Compound & Symmetry & Case & Functional & Remark & Calculated bandgap [eV] & lab value \\
\hline
InAlPAs & P3m1, No. 156 & - & HSE06@PBE & - & 1.30 & - \\
MgLiF$_3$ & Pm$\bar{3}$m, No. 221 & - & DFT-LDA & - & 5.74 & - \\
Li$_2$AgSb & Cmcm, No. 63 & +2.4% equibiaxial strain in (001) & HSE06@PBE & - & 0.60 & - \\
Cd$_2$MgSeTe$_2$ & P3m1, No. 156 & - & revPBE+D3(BJ) & - & 0.78 & - \\
KF & Fm-3m & - & r²SCAN & - & 6.91 & band gap = 10.5 eV \\
WMoS$_2$Se$_2$ & - & 2D sheet, +3.2% uniaxial strain along the shortest lattice vector & GFN1-xTB (tight binding) & - & 1.48 & - \\
CaHg$_2$Sb$_2$ & I4/mmm, No. 139 & - & DFT-LDA & doubtful: it relaxed to a cell whose proportions differ from the given one's by over 8% & 0.00 & - \\
CdS & P6$_3$mc, No. 186 & - & HSE06@PBE & - & 2.05 & CdS (phase not stated): band gap = 2.4 eV (bulk crystal) \\